Simulation summary

When the reaction Ga* + 3 F* + C2H6(g) → Ga vacancy + GaF2(C2H5)(g) + HF(g) at a top Ga atom (originally bonded to 6 F) on GaF3 (01-12) facet at its site of sixfold coordination (periodic surface cell, 2.01 nm² in area) is calculated with RPBE//r2SCAN+rVV10 (remark: r2SCAN+rVV10 missed its lab check on which materials etch), the net reaction energy per atom removed is 2.61 eV.